First-principles data

CaMnO2 (P4/mmm, tetragonal) by r2SCAN+U shifted to the HSE06 gap -> direct optical absorption onset E_onset at 1 μm⁻¹ 4.29 eV, calculated optical absorption onset relative to Eg 0.57 eV, direct optical absorption onset E_onset at 10 μm⁻¹ 5.00 eV, optical absorption coefficient for vertical transitions at a wavelength of 589 nm 0.00 per μm, ideal solar cell efficiency for a 0.5 μm thick absorber with direct absorption only 0.0 %
Cs3SrGe2Cl9 (P-3m1) by r2SCAN+rVV10 shifted to the HSE06 gap -> direct optical absorption onset E_onset at 1 μm⁻¹ 3.37 eV, calculated optical absorption onset relative to Eg 0.09 eV, direct optical absorption onset E_onset at 10 μm⁻¹ 3.65 eV, optical absorption coefficient for vertical transitions at a wavelength of 589 nm 0.00 per μm, ideal solar cell efficiency for a 0.5 μm thick absorber with direct absorption only 1.9 %
Li6MnS4 (P42/nmc) by r2SCAN shifted to the HSE06 gap -> direct optical absorption onset E_onset at 1 μm⁻¹ 4.24 eV, calculated optical absorption onset relative to Eg 0.38 eV, direct optical absorption onset E_onset at 10 μm⁻¹ 5.33 eV, optical absorption coefficient for vertical transitions at a wavelength of 589 nm 0.00 per μm, ideal solar cell efficiency for a 0.5 μm thick absorber with direct absorption only 0.0 %
Tm2O2(CN2) (P-3m1, trigonal) by r2SCAN shifted to the HSE06 gap (remark: 4f levels left out) -> direct optical absorption onset E_onset at 1 μm⁻¹ 6.17 eV, calculated optical absorption onset relative to Eg 0.89 eV, direct optical absorption onset E_onset at 10 μm⁻¹ 6.53 eV, optical absorption coefficient for vertical transitions at a wavelength of 589 nm 0.00 per μm, ideal solar cell efficiency for a 0.5 μm thick absorber with direct absorption only 0.0 %
C10H8CdCl2I2N2 (P21/c, monoclinic) by r2SCAN+rVV10 shifted to the HSE06 gap -> direct optical absorption onset E_onset at 1 μm⁻¹ 4.09 eV, calculated optical absorption onset relative to Eg 0.53 eV, direct optical absorption onset E_onset at 10 μm⁻¹ 4.91 eV, optical absorption coefficient for vertical transitions at a wavelength of 589 nm 0.00 per μm, ideal solar cell efficiency for a 0.5 μm thick absorber with direct absorption only 0.1 %
SrZrV2O8 (P-3m1, trigonal) by r2SCAN shifted to the HSE06 gap -> direct optical absorption onset E_onset at 1 μm⁻¹ 4.80 eV, calculated optical absorption onset relative to Eg 0.24 eV, direct optical absorption onset E_onset at 10 μm⁻¹ 4.89 eV, optical absorption coefficient for vertical transitions at a wavelength of 589 nm 0.00 per μm, ideal solar cell efficiency for a 0.5 μm thick absorber with direct absorption only 0.0 %
Cs2(OH)At (P21/m, monoclinic) by r2SCAN shifted to the HSE06 gap+SOC -> direct optical absorption onset E_onset at 1 μm⁻¹ 3.48 eV, calculated optical absorption onset relative to Eg 0.11 eV, direct optical absorption onset E_onset at 10 μm⁻¹ 4.50 eV, optical absorption coefficient for vertical transitions at a wavelength of 589 nm 0.00 per μm, ideal solar cell efficiency for a 0.5 μm thick absorber with direct absorption only 1.3 %
(C6H10O4N2)Cl2 (P-1, triclinic) by r2SCAN+rVV10 shifted to the HSE06 gap -> direct optical absorption onset E_onset at 1 μm⁻¹ 4.38 eV, calculated optical absorption onset relative to Eg 0.07 eV, direct optical absorption onset E_onset at 10 μm⁻¹ 4.38 eV, optical absorption coefficient for vertical transitions at a wavelength of 589 nm 0.00 per μm, ideal solar cell efficiency for a 0.5 μm thick absorber with direct absorption only 0.0 %
MnInTaO6 (P42nm) by r2SCAN+U shifted to the HSE06 gap -> direct optical absorption onset E_onset at 1 μm⁻¹ 3.26 eV, calculated optical absorption onset relative to Eg 0.46 eV, direct optical absorption onset E_onset at 10 μm⁻¹ 3.64 eV, optical absorption coefficient for vertical transitions at a wavelength of 589 nm 0.00 per μm, ideal solar cell efficiency for a 0.5 μm thick absorber with direct absorption only 2.5 %
tin tetrafluoride (SnF4) (P21/c, monoclinic) by r2SCAN+rVV10 shifted to the HSE06 gap -> direct optical absorption onset E_onset at 1 μm⁻¹ 6.10 eV, calculated optical absorption onset relative to Eg 0.20 eV, direct optical absorption onset E_onset at 10 μm⁻¹ 7.39 eV, optical absorption coefficient for vertical transitions at a wavelength of 589 nm 0.00 per μm, ideal solar cell efficiency for a 0.5 μm thick absorber with direct absorption only 0.0 %
NaCuGaF6 (P-31c) by r2SCAN shifted to the HSE06 gap -> direct optical absorption onset E_onset at 1 μm⁻¹ 4.50 eV, calculated optical absorption onset relative to Eg 0.04 eV, direct optical absorption onset E_onset at 10 μm⁻¹ 7.75 eV, optical absorption coefficient for vertical transitions at a wavelength of 589 nm 0.00 per μm, ideal solar cell efficiency for a 0.5 μm thick absorber with direct absorption only 0.0 %
SrBi2O6 (P63/mcm, hexagonal) by r2SCAN shifted to the HSE06 gap -> direct optical absorption onset E_onset at 1 μm⁻¹ 3.11 eV, calculated optical absorption onset relative to Eg 0.51 eV, direct optical absorption onset E_onset at 10 μm⁻¹ 3.61 eV, optical absorption coefficient for vertical transitions at a wavelength of 589 nm 0.00 per μm, ideal solar cell efficiency for a 0.5 μm thick absorber with direct absorption only 3.0 %
lithium iron(II) chloride (Li2FeCl4) (Imma, orthorhombic) by r2SCAN+U shifted to the HSE06 gap -> direct optical absorption onset E_onset at 1 μm⁻¹ 4.10 eV, calculated optical absorption onset relative to Eg 0.12 eV, direct optical absorption onset E_onset at 10 μm⁻¹ 5.51 eV, optical absorption coefficient for vertical transitions at a wavelength of 589 nm 0.00 per μm, ideal solar cell efficiency for a 0.5 μm thick absorber with direct absorption only 0.0 %
C16H10ClNO2 (P-1, triclinic) by r2SCAN+rVV10 shifted to the HSE06 gap -> direct optical absorption onset E_onset at 1 μm⁻¹ 3.42 eV, calculated optical absorption onset relative to Eg 0.07 eV, direct optical absorption onset E_onset at 10 μm⁻¹ 3.56 eV, optical absorption coefficient for vertical transitions at a wavelength of 589 nm 0.00 per μm, ideal solar cell efficiency for a 0.5 μm thick absorber with direct absorption only 1.6 %
LiAgV2O4F4 (P2/c) by r2SCAN shifted to the HSE06 gap -> direct optical absorption onset E_onset at 1 μm⁻¹ 3.18 eV, calculated optical absorption onset relative to Eg 0.01 eV, direct optical absorption onset E_onset at 10 μm⁻¹ 3.22 eV, optical absorption coefficient for vertical transitions at a wavelength of 589 nm 0.00 per μm, ideal solar cell efficiency for a 0.5 μm thick absorber with direct absorption only 2.9 %
Cs3LaBi2S6 (C2/m, monoclinic) by r2SCAN+rVV10 shifted to the HSE06 gap -> direct optical absorption onset E_onset at 1 μm⁻¹ 3.28 eV, calculated optical absorption onset relative to Eg 0.42 eV, direct optical absorption onset E_onset at 10 μm⁻¹ 3.39 eV, optical absorption coefficient for vertical transitions at a wavelength of 589 nm 0.00 per μm, ideal solar cell efficiency for a 0.5 μm thick absorber with direct absorption only 2.5 %